Computed values

NaBa₃SbO₆ (R3̄c), neutral Na on the Sb site, 44-atom cell by r2SCAN meta-GGA -> net spin magnetisation per cell 4 μ_B, max. atomic spin moment m_s 0.610 μ_B
MoGeO4 (I41md), (110) surface, 4.5 Å film by DFT-LDA -> CBM depth below vacuum 4.85 eV
Mg2LaZn4 (I4/mmm), (100) surface, 3.5 Å film by HISS+SOC (remark: doubtful: it includes the strain energy of another functional's geometry) -> surface energy γ 1.09 J/m²
LaSc₃Zn₄ (P4/mmm), neutral La self-interstitial, 32-atom cell by r2SCAN meta-GGA -> maximum atomic displacement in the host lattice 1.321 Å
CmAs (Fm3̄m), (001) face, 14.5 Å film by DFT-LDA -> total magnetic moment per atom 3.47 Bohr magnetons per atom
Hf₅VAg₄ (Cmmm) by HSE06 hybrid DFT -> average DOS within approximately ±0.4 eV of the Fermi level 0.407 states/eV per atom, spin polarisation near the Fermi level 12.19 %, max. atomic spin moment m_s 2.661 μ_B
Fe2NiAs (I4/mmm), (100) surface, 5.2 Å film by PET-OMat-S (machine-learned potential) -> surface energy γ 1.57 J/m²
PtNiCu₂ (I4/mmm), Pd incorporated on the Ni sublattice, 1 in 8 by r2SCAN+rVV10 (remark: doubtful: it includes the strain energy of another functional's geometry) -> energy of substitution -0.25 eV
SrCa₅SeTe₅ (Cm) by DFT (PBEsol) -> heat of formation -1.71 eV atom⁻¹
Ag6Cu (R-3m), (11-20) surface, 7.1 Å film by HSE06 hybrid DFT -> average DOS within approximately ±0.2 eV of the Fermi level 0.242 states/eV per atom
Fe₅Ir₇ (Cmmm) by DFT (PBEsol) (remark: not the ground state) -> longitudinal sound speed in the polycrystalline material 5.355 km/s, transverse acoustic velocity v_T in polycrystalline form 3.112 km/s, elastic Debye temperature θ_D 440.4 K
AuCu₂Sn₃ (P6₃/mmc) by WC -> average DOS within approximately ±0.4 eV of the Fermi level 0.316 states/eV per atom